{"formula": "orthorhombic Pt5PdAg2", "sg": "Amm2", "xc": "WC", "remark": "doubtful: it includes the strain energy of another functional's geometry", "energy of mixing from Ag3Pt5 and Pd3Pt5 in the Amm2 structure [meV/atom]": -8.256}